Computed values

| Compound | Space group | System | Functional | Remark | Result |
|---|---|---|---|---|---|
| tetragonal CaCsP | P4/nmm | -0.5% biaxial strain in the (001) plane | DFT (PBEsol) | - | min. optical phonon freq. at Γ (imag. as negative) 49.92 cm^-1; mean electronic dielectric constant ε∞ 6.034; mean long-wavelength refractive index 2.457; double refraction (ne − no) -0.004 |
| cubic dicobalt silicide (Co2Si) | Fm-3m | +2% biaxial strain in the (001) plane | DFT (r2SCAN) | - | min. optical phonon freq. at Γ (imag. as negative) 222.3 cm^-1 |
| monoclinic Fe3Mn2 | C2/m | - | hybrid DFT (HSE06) | doubtful | min. optical phonon freq. at Γ (imag. as negative) 15.34 cm^-1 |
| orthorhombic AlIn4N5 | Imm2 | +1.2% uniaxial strain along [010] | SevenNet-l3i5 (machine-learned potential) | - | min. optical phonon freq. at Γ (imag. as negative) 79.12 cm^-1 |
| monoclinic Al2Na2S3Se | C2 | - | DFT (r2SCAN) | - | min. optical phonon freq. at Γ (imag. as negative) 84.50 cm^-1; mean electronic dielectric constant ε∞ 3.901; mean long-wavelength refractive index 1.975 |
| rhombohedral Al5As2P3 | R3m | - | DFT (r2SCAN) | - | min. optical phonon freq. at Γ (imag. as negative) 64.20 cm^-1 |
| cubic Ga2Mg6N | Fm-3m | - | DFT-LDA | - | min. optical phonon freq. at Γ (imag. as negative) 71.40 cm^-1 |
| tetragonal O5Ti4 | I4/m | - | MACE-MPA-0 (machine-learned potential) | - | min. optical phonon freq. at Γ (imag. as negative) 74.74 cm^-1 |
| 8H-zinc sulfide | P63mc | -1.2% biaxial strain in the (10-10) plane | DFT (r2SCAN) | - | min. optical phonon freq. at Γ (imag. as negative) 33.27 cm^-1 |
| epsilon1-copper germanide | - | -0.75% biaxial strain in the (001) plane | DFT (PBEsol) | - | min. optical phonon freq. at Γ (imag. as negative) 101.1 cm^-1 |
| B2 ruthenium monosilicide | - | +1.12% shear strain between [110] and [001] | DFT (PBEsol) | - | min. optical phonon freq. at Γ (imag. as negative) 225.7 cm^-1 |
| trigonal F6Mg2Sr | P-31m | - | DFT (r2SCAN) | - | min. optical phonon freq. at Γ (imag. as negative) 106.7 cm^-1; mean electronic dielectric constant ε∞ 1.956; mean long-wavelength refractive index 1.399; double refraction (ne − no) 0.000 |
| tetragonal AlBCu2S4 | I-4 | - | HISS | - | min. optical phonon freq. at Γ (imag. as negative) 90.89 cm^-1 |
| rhombohedral Cd2HfO6Sn | R3 | +3% biaxial strain in the (0001) plane, other dimensions held | DFT (PBEsol) | - | min. optical phonon freq. at Γ (imag. as negative) 68.16 cm^-1; mean electronic dielectric constant ε∞ 5.253; mean long-wavelength refractive index 2.292; double refraction (ne − no) -0.086 |
| D022 NbNi3 | - | -0.5% uniaxial strain along [110] | PET-OMat-S (machine-learned potential) | - | min. optical phonon freq. at Γ (imag. as negative) 171.1 cm^-1 |
| tetragonal P2TaV3 | I4mm | - | DFT (r2SCAN) | - | min. optical phonon freq. at Γ (imag. as negative) 124.9 cm^-1 |